Formula	Case	Theory	Result
gaseous BMe2(NC4H8)	name: dimethyl(pyrrolidino)borane	ωB97M-V//ωB97X-D3(BJ)	weight of N-centered 2p orbitals in the vertical-ionization hole orbital 62 %; weight of H-centered 1s orbitals in the vertical-ionization hole orbital 19 %; weight of B-centered 2p orbitals in the vertical-ionization hole orbital 9 %; weight of C-centered 2p orbitals in the vertical-ionization hole orbital 8 %; RMS radius of the orbital vacated by vertical ionization 1.6 angstrom
gaseous TiCl3(Me-amd)	name: trichloro(N,N'-dimethylacetamidinato)titanium	ωB97M-V//ωB97X-D3(BJ)	weight of N-centered 2p orbitals in the vertical-ionization hole orbital 77 %; weight of H-centered 1s orbitals in the vertical-ionization hole orbital 9 %; weight of Cl-centered 3p orbitals in the vertical-ionization hole orbital 6 %; RMS radius of the orbital vacated by vertical ionization 1.9 angstrom